- dicalcium ruthenate (Cmce, no. 64), at 4 gigapascals: r2SCAN longest distance from O to its first shell of neighbours 2.252 Å, change in volume -2.419 %